We ran r2SCAN on an O atom (bonded to 1 Ga and 3 Zn; 2.88 Å from the defect) at interstitial H (charge -1; as H on metal; nearest metals Zn at 1.6 Å, Zn at 1.7 Å, Ga at 2.5 Å, Zn at 2.9 Å and Zn at 2.9 Å) in amorphous Ga-Zn oxide (Ga:Zn = 1:2) (remark: not checked against measurements; a learned potential made the glass; usually not the lowest form at this charge; includes a lasting rearrangement of the glass; without the cell's charged background, about 0.2 eV higher per unit of positive charge; with the core hole its sign may differ) and found that its initial-state O 1s core-level binding energy shift relative to the O average in the defect-free film is -0.01 eV and its O 1s binding energy shift in the initial-state approximation, relative to the same atom without the defect is 0.21 eV. When an O atom (bonded to 2 In, 1 Ga and 1 Zn; 3.49 Å from the defect) at interstitial H (charge -1; as a hydroxyl; nearest metals Ga at 2.6 Å, In at 2.7 Å, In at 2.7 Å, Zn at 2.8 Å and Zn at 2.8 Å) in In-Ga-Zn oxide (amorphous, 3:1:2 metal atomic ratio) is calculated with r2SCAN (remark: not checked against measurements; a learned potential made the glass; metals trap two of the electrons, and in HSE06 such forms are almost never as stable as charge +1; includes a lasting rearrangement of the glass; without the cell's charged background, about 0.2 eV higher per unit of positive charge; with the core hole its sign may differ), the initial-state O 1s core-level binding energy shift relative to the O average in the defect-free film is 0.03 eV and the O 1s binding energy shift in the initial-state approximation, relative to the same atom without the defect is -0.16 eV. We ran r2SCAN on an O atom (bonded to 2 Ga and 1 Zn; 3.58 Å from the defect) at an O vacancy (charge +2; the missing O was bonded to 2 Ga and 1 Zn; nearest metals Ga at 1.6 Å, Ga at 2.0 Å, Zn at 2.0 Å, Zn at 3.0 Å and Zn at 3.4 Å) in amorphous Ga-Zn oxide (Ga:Zn = 1:1) (remark: not checked against measurements; a learned potential made the glass; includes a lasting rearrangement of the glass; without the cell's charged background, about 0.2 eV higher per unit of positive charge; with the core hole its sign may differ) and found that its initial-state O 1s core-level binding energy shift relative to the O average in the defect-free film is 0.05 eV and its O 1s binding energy shift in the initial-state approximation, relative to the same atom without the defect is 0.02 eV. We ran r2SCAN on an O atom (bonded to 3 In; 2.99 Å from the defect) at an O vacancy with one H 3.7 Å away (charge +1; as H on metal; the missing O was bonded to 3 In and 2 Zn; the metals nearest to the vacant site are Zn at 2.2 Å, In at 2.2 Å, In at 2.3 Å, In at 2.5 Å and Zn at 2.5 Å) in In-Ga-Zn oxide (amorphous, 2:1:3 metal atomic ratio) (remark: not checked against measurements; a learned potential made the glass; without the cell's charged background, about 0.2 eV higher per unit of positive charge; with the core hole its sign may differ) and found that its initial-state O 1s core-level binding energy shift relative to the O average in the defect-free film is -0.21 eV and its O 1s binding energy shift in the initial-state approximation, relative to the same atom without the defect is 0.03 eV. We ran r2SCAN on an O atom (bonded to 2 In and 1 Ga; to 1 In, 1 Ga and 1 Zn without the defect; 1.88 Å from the defect) at an O vacancy (charge +2; the missing O was bonded to 2 In and 1 Ga; nearest metals Ga at 2.0 Å, In at 2.2 Å, In at 2.5 Å, Ga at 3.3 Å and Zn at 3.6 Å) in In-Ga-Zn oxide (amorphous, 2:1:2 metal atomic ratio) (remark: not checked against measurements; a learned potential made the glass; includes a lasting rearrangement of the glass; without the cell's charged background, about 0.2 eV higher per unit of positive charge; with the core hole its sign may differ) and found that its initial-state O 1s core-level binding energy shift relative to the O average in the defect-free film is 0.11 eV and its O 1s binding energy shift in the initial-state approximation, relative to the same atom without the defect is 0.48 eV. When an O atom (bonded to 2 In and 1 Ga; 3.04 Å from the defect) at an O vacancy holding one H (charge -1; as H on metal; the missing O was bonded to 1 In and 3 Ga; nearest metals In at 1.5 Å, Ga at 1.7 Å, Ga at 2.1 Å, Ga at 2.7 Å and Ga at 3.0 Å) in amorphous InGaO_x (In/Ga = 1/1) is calculated with r2SCAN (remark: not checked against measurements; a learned potential made the glass; metals trap two of the electrons, and in HSE06 such forms are almost never as stable as charge +1; includes a lasting rearrangement of the glass; without the cell's charged background, about 0.2 eV higher per unit of positive charge; with the core hole its sign may differ), the initial-state O 1s core-level binding energy shift relative to the O average in the defect-free film is 0.22 eV and the O 1s binding energy shift in the initial-state approximation, relative to the same atom without the defect is 0.08 eV. We ran r2SCAN on an O atom (bonded to 2 In and 2 Zn; 3.01 Å from the defect) at an O vacancy holding one H (charge +1; as H on metal; the missing O was bonded to 3 Zn; nearest metals Zn at 1.7 Å, Zn at 1.8 Å, Zn at 2.7 Å, Zn at 2.9 Å and Zn at 3.2 Å) in amorphous InZnO_x (In/Zn = 1/2) (remark: not checked against measurements; a learned potential made the glass; without the cell's charged background, about 0.2 eV higher per unit of positive charge; with the core hole its sign may differ) and found that its initial-state O 1s core-level binding energy shift relative to the O average in the defect-free film is 0.22 eV and its O 1s binding energy shift in the initial-state approximation, relative to the same atom without the defect is -0.07 eV. When an O atom (bonded to 2 In and 1 Zn; to 2 In and 2 Zn without the defect; 3.23 Å from the defect) at an O vacancy holding one H (charge +1; as H on metal; the missing O was bonded to 2 In and 2 Zn; nearest metals Zn at 1.5 Å, In at 2.2 Å, In at 2.3 Å, Zn at 2.3 Å and Zn at 3.4 Å) in In-Ga-Zn oxide (amorphous, 3:1:1 metal atomic ratio) is calculated with r2SCAN (remark: not checked against measurements; a learned potential made the glass; without the cell's charged background, about 0.2 eV higher per unit of positive charge; with the core hole its sign may differ), the initial-state O 1s core-level binding energy shift relative to the O average in the defect-free film is -0.43 eV and the O 1s binding energy shift in the initial-state approximation, relative to the same atom without the defect is -0.33 eV. We ran r2SCAN on an O vacancy holding two H (charge 0) in amorphous Ga-Zn oxide (Ga:Zn = 1:5) (remark: not checked against measurements; a learned potential made the glass; with the core hole its sign may differ; most sites include a lasting rearrangement of the glass) and found that its initial-state O 1s BE shift (avg. over O within 4 Å of the defect vs. same atoms without it, avg. of 8 sites) is -0.04 eV, its minimum over 8 defect sites of the mean initial-state O 1s core-level binding-energy shift of O atoms within 4 Å of the defect, relative to the same atoms without the defect is -0.29 eV, its initial-state ΔEB(O 1s) (mean for the defect's O neighbors within 4 Å, referenced to the same atoms in the defect-free cell, highest of 8 sites) is 0.10 eV and its 1σ spread of the initial-state O 1s core-level shift over 8 defect sites, each averaged over all O within 4 Å of the defect, referenced to the same atoms without the defect is 0.12 eV. We ran r2SCAN on an O atom (neighbours In at 2.08 Å (which has 5 O), In at 2.18 Å (5 O), In at 2.19 Å (5 O), In at 2.27 Å (5 O); 2.58 Å from the defect) at an O vacancy holding one H (charge +1; as H on metal; the missing O was bonded to 4 In; nearest metals In at 1.9 Å, In at 2.2 Å, In at 2.2 Å, In at 2.7 Å and In at 3.4 Å) in In2O3 in the amorphous phase (remark: not checked against measurements; a learned potential made the glass; without the cell's charged background, about 0.2 eV higher per unit of positive charge; with the core hole its sign may differ) and found that its initial-state O 1s core-level binding energy shift relative to the O average in the defect-free film is 0.82 eV and its O 1s binding energy shift in the initial-state approximation, relative to the same atom without the defect is 0.34 eV. When an O atom (bonded to 1 In, 1 Ga and 2 Zn; 2.38 Å from the defect) at an O vacancy with one H 2.9 Å away (charge -1; as H on metal; the missing O was bonded to 1 Ga and 3 Zn; the metals nearest to the vacant site are Zn at 1.7 Å, Ga at 1.7 Å, Zn at 1.7 Å, Zn at 2.6 Å and Zn at 2.9 Å) in In-Ga-Zn oxide (amorphous, 1:3:6 metal atomic ratio) is calculated with r2SCAN (remark: not checked against measurements; a learned potential made the glass; metals trap two of the electrons, and in HSE06 such forms are almost never as stable as charge +1; without the cell's charged background, about 0.2 eV higher per unit of positive charge; with the core hole its sign may differ), the initial-state O 1s core-level binding energy shift relative to the O average in the defect-free film is 0.64 eV and the O 1s binding energy shift in the initial-state approximation, relative to the same atom without the defect is -0.05 eV. When an O atom (bonded to 3 Ga; 3.90 Å from the defect) at interstitial H (charge +1; as a hydroxyl; nearest metals Ga at 2.4 Å, Ga at 2.5 Å, Ga at 2.5 Å, Zn at 3.0 Å and Ga at 3.1 Å) in amorphous GaZnO_x (Ga/Zn = 5/1) is calculated with r2SCAN (remark: not checked against measurements; a learned potential made the glass; without the cell's charged background, about 0.2 eV higher per unit of positive charge; with the core hole its sign may differ), the initial-state O 1s core-level binding energy shift relative to the O average in the defect-free film is 0.08 eV and the O 1s binding energy shift in the initial-state approximation, relative to the same atom without the defect is 0.20 eV. We ran r2SCAN on an O atom (bonded to 4 In; 3.26 Å from the defect) at interstitial H (charge -1; as H on metal; nearest metals In at 1.8 Å, In at 1.9 Å, Zn at 2.6 Å, In at 3.2 Å and Zn at 3.5 Å) in amorphous In-Zn oxide (In:Zn = 2:1) (remark: not checked against measurements; a learned potential made the glass; usually not the lowest form at this charge; without the cell's charged background, about 0.2 eV higher per unit of positive charge; with the core hole its sign may differ) and found that its initial-state O 1s core-level binding energy shift relative to the O average in the defect-free film is -0.36 eV and its O 1s binding energy shift in the initial-state approximation, relative to the same atom without the defect is -0.09 eV. We ran r2SCAN on an O atom (bonded to 3 Ga; 3.78 Å from the defect) at interstitial H (charge +1; as a hydroxyl; nearest metals Ga at 2.4 Å, Ga at 2.5 Å, In at 3.0 Å, Ga at 3.2 Å and Ga at 3.3 Å) in amorphous In-Ga oxide (In:Ga = 1:2) (remark: not checked against measurements; a learned potential made the glass; includes a lasting rearrangement of the glass; without the cell's charged background, about 0.2 eV higher per unit of positive charge; with the core hole its sign may differ) and found that its initial-state O 1s core-level binding energy shift relative to the O average in the defect-free film is 0.33 eV and its O 1s binding energy shift in the initial-state approximation, relative to the same atom without the defect is 0.13 eV. When an O atom (bonded to 1 In and 3 Zn; 2.59 Å from the defect) at interstitial H (charge -1; as H on metal; nearest metals Zn at 1.7 Å, Zn at 1.8 Å, Zn at 2.9 Å, Zn at 2.9 Å and In at 3.1 Å) in In-Ga-Zn oxide (amorphous, 5:1:6 metal atomic ratio) is calculated with r2SCAN (remark: not checked against measurements; a learned potential made the glass; usually not the lowest form at this charge; without the cell's charged background, about 0.2 eV higher per unit of positive charge; with the core hole its sign may differ), the initial-state O 1s core-level binding energy shift relative to the O average in the defect-free film is -0.55 eV and the O 1s binding energy shift in the initial-state approximation, relative to the same atom without the defect is -0.31 eV. When an O atom (bonded to 1 In and 3 Zn; 3.64 Å from the defect) at an O vacancy (charge +2; the missing O was bonded to 1 In and 3 Zn; nearest metals Zn at 2.2 Å, Zn at 2.4 Å, Zn at 2.4 Å, In at 2.6 Å and Zn at 3.1 Å) in amorphous InZnO_x (In/Zn = 1/3) is calculated with r2SCAN (remark: not checked against measurements; a learned potential made the glass; without the cell's charged background, about 0.2 eV higher per unit of positive charge; with the core hole its sign may differ), the initial-state O 1s core-level binding energy shift relative to the O average in the defect-free film is -0.18 eV and the O 1s binding energy shift in the initial-state approximation, relative to the same atom without the defect is -0.15 eV. We ran r2SCAN on an O atom (bonded to 2 In and 1 Ga; 3.83 Å from the defect) at an O vacancy (charge +2; the missing O was bonded to 1 In, 1 Ga and 2 Zn; nearest metals Ga at 2.0 Å, Zn at 2.1 Å, Zn at 2.5 Å, In at 2.7 Å and Ga at 3.5 Å) in In-Ga-Zn oxide (amorphous, 1:3:2 metal atomic ratio) (remark: not checked against measurements; a learned potential made the glass; includes a lasting rearrangement of the glass; without the cell's charged background, about 0.2 eV higher per unit of positive charge; with the core hole its sign may differ) and found that its initial-state O 1s core-level binding energy shift relative to the O average in the defect-free film is -0.06 eV and its O 1s binding energy shift in the initial-state approximation, relative to the same atom without the defect is 0.08 eV. When an O atom (neighbours Zn at 1.86 Å (which has 4 O), Zn at 1.93 Å (4 O), In at 2.08 Å (4 O); 2.63 Å from the defect) at an O vacancy holding one H (charge -1; as H on metal; the missing O was bonded to 1 In, 1 Ga and 1 Zn; nearest metals Ga at 1.6 Å, Zn at 1.7 Å, In at 2.5 Å, Zn at 3.2 Å and Ga at 3.2 Å) in In-Ga-Zn oxide (amorphous, 1:2:1 metal atomic ratio) is calculated with r2SCAN (remark: not checked against measurements; a learned potential made the glass; metals trap two of the electrons, and in HSE06 such forms are almost never as stable as charge +1; without the cell's charged background, about 0.2 eV higher per unit of positive charge; with the core hole its sign may differ), the initial-state O 1s core-level binding energy shift relative to the O average in the defect-free film is -0.35 eV and the O 1s binding energy shift in the initial-state approximation, relative to the same atom without the defect is -0.91 eV. We ran r2SCAN on an O atom (bonded to 2 Ga and 1 Zn; to 3 Ga and 1 Zn without the defect; 1.94 Å from the defect) at an O vacancy (charge +2; the missing O was bonded to 2 Ga and 1 Zn; nearest metals Zn at 1.7 Å, Ga at 2.2 Å, Ga at 2.6 Å, Ga at 3.1 Å and Zn at 3.1 Å) in amorphous Ga-Zn oxide (Ga:Zn = 2:1) (remark: not checked against measurements; a learned potential made the glass; includes a lasting rearrangement of the glass; without the cell's charged background, about 0.2 eV higher per unit of positive charge; with the core hole its sign may differ) and found that its initial-state O 1s core-level binding energy shift relative to the O average in the defect-free film is -0.24 eV and its O 1s binding energy shift in the initial-state approximation, relative to the same atom without the defect is -0.02 eV. We ran r2SCAN on an O atom (bonded to 2 In, 1 Ga and 1 Zn; 2.45 Å from the defect) at an O vacancy (charge +2; the missing O was bonded to 4 In; nearest metals In at 2.0 Å, In at 2.6 Å, In at 2.6 Å, In at 2.7 Å and In at 3.6 Å) in In-Ga-Zn oxide (amorphous, 4:1:1 metal atomic ratio) (remark: not checked against measurements; a learned potential made the glass; includes a lasting rearrangement of the glass; without the cell's charged background, about 0.2 eV higher per unit of positive charge; with the core hole its sign may differ) and found that its initial-state O 1s core-level binding energy shift relative to the O average in the defect-free film is 0.34 eV and its O 1s binding energy shift in the initial-state approximation, relative to the same atom without the defect is 0.41 eV. When an O atom (bonded to 3 Ga; 3.56 Å from the defect) at interstitial H (charge +1; as a hydroxyl; nearest metals Ga at 2.3 Å, Ga at 2.5 Å, Ga at 2.6 Å, Ga at 3.0 Å and Ga at 3.2 Å) in amorphous InGaO_x (In/Ga = 1/5) is calculated with r2SCAN (remark: not checked against measurements; a learned potential made the glass; without the cell's charged background, about 0.2 eV higher per unit of positive charge; with the core hole its sign may differ), the initial-state O 1s core-level binding energy shift relative to the O average in the defect-free film is 0.60 eV and the O 1s binding energy shift in the initial-state approximation, relative to the same atom without the defect is 0.32 eV. When an O atom (bonded to 1 In, 1 Ga and 1 Zn; to 2 In, 1 Ga and 1 Zn without the defect; 1.81 Å from the defect) at an O vacancy (charge +2; the missing O was bonded to 1 In, 1 Ga and 1 Zn; nearest metals In at 2.2 Å, Ga at 2.3 Å, Zn at 2.4 Å, Zn at 3.2 Å and Zn at 3.3 Å) in amorphous In-Ga-Zn oxide (In:Ga:Zn = 1:1:2) is calculated with r2SCAN (remark: not checked against measurements; a learned potential made the glass; without the cell's charged background, about 0.2 eV higher per unit of positive charge; with the core hole its sign may differ), the initial-state O 1s core-level binding energy shift relative to the O average in the defect-free film is -0.19 eV and the O 1s binding energy shift in the initial-state approximation, relative to the same atom without the defect is 0.52 eV. When an O atom (neighbours Ga at 1.86 Å (which has 5 O), Ga at 1.89 Å (5 O), In at 2.11 Å (5 O)) in In-Ga-Zn oxide (amorphous, 1:4:1 metal atomic ratio) (defect-free, quenched sample 7) is calculated with r2SCAN (remark: not checked against measurements; a learned potential made the glass), the initial-state O 1s core-level binding energy shift relative to the O average in the defect-free film is -0.29 eV. When an O atom (bonded to 2 In and 1 Ga; 3.73 Å from the defect) at an O vacancy (charge +2; the missing O was bonded to 1 Ga and 2 Zn; nearest metals Zn at 2.2 Å, Ga at 2.7 Å, Zn at 2.8 Å, Zn at 3.0 Å and Ga at 3.5 Å) in a-InGaZnO4 (cooling rate 3 K/ps) is calculated with r2SCAN (remark: not checked against measurements; a learned potential made the glass; includes a lasting rearrangement of the glass; without the cell's charged background, about 0.2 eV higher per unit of positive charge; with the core hole its sign may differ), the initial-state O 1s core-level binding energy shift relative to the O average in the defect-free film is 0.11 eV and the O 1s binding energy shift in the initial-state approximation, relative to the same atom without the defect is 0.07 eV.